| Formula | Case | Method | Remark | Result |
|---|---|---|---|---|
| dissociation of adsorbed HCOOH into adsorbed CHOH and O on O-precovered Ru(0001) (9.8 O atoms per nm²) | slab area 1.02 × 10⁻¹⁴ cm² per cell | harmonic transition-state theory on rev-vdW-DF2 | this method missed its lab check on clean surfaces' barriers; the barrier may be too high, as the path starts above the reactants' lowest state | log10(kf/s⁻¹) at 200 °C -2.2; log10(kf/s⁻¹) at 300 °C 0.2; log10(kf/s⁻¹) at 400 °C 2.0; log₁₀(k_−1/s⁻¹), reverse step, per site with θ = 1 for each reacting adsorbate, T = 300 °C 5.7; base-10 logarithm of the reaction probability per incident gas molecule at 300 °C, if not blocked by the layer -9.0 |
| the reaction cyclo[CCH2CHCHCCHCHCH]* + O* → cyclo[CCHCHCHCCHCHCH]* + OH* on Rh(100) | - | harmonic transition-state theory on r2SCAN+rVV10//rev-vdW-DF2 | the same calculation in rev-vdW-DF2 missed its lab check on barriers | log10 of the forward rate constant in site⁻¹ s⁻¹ at 200 °C and unit coverages 2.5; log10 of the forward rate constant in site⁻¹ s⁻¹ at 300 °C and unit coverages 4.3; log10 of the forward rate constant in site⁻¹ s⁻¹ at 400 °C and unit coverages 5.7; log₁₀(k_−1/s⁻¹), reverse step, per site with θ = 1 for each reacting adsorbate, T = 300 °C 2.9 |
| CH₃C(O)₂CHC(CH)O* dissociation to CH₃C(O)₂CHC(C)O* + H* at the (100) surface of iridium | - | harmonic transition-state theory on RPBE//rev-vdW-DF2 | - | log10(kf/s⁻¹) at 200 °C 4.8; log10(kf/s⁻¹) at 300 °C 6.3; log10(kf/s⁻¹) at 400 °C 7.4; log₁₀(k_−1/s⁻¹), reverse step, per site with θ = 1 for each reacting adsorbate, T = 300 °C 2.8 |
| splitting of surface-bound CH₃CH(CH₃)OH into surface-bound CH₃C(CH₃)OH and H on the molybdenum (110) surface already carrying 2.3 cyclopentadienyl ligands per square nanometer | slab area 1.75 × 10⁻¹⁴ cm² per cell | harmonic transition-state theory on r2SCAN+rVV10//rev-vdW-DF2 | the same calculation in rev-vdW-DF2 missed its lab check on clean surfaces' barriers; may be too fast, as any rise to the separated fragments isn't counted | log10(kf/s⁻¹) at 200 °C 3.3; log10(kf/s⁻¹) at 300 °C 4.9; log10(kf/s⁻¹) at 400 °C 6.0 |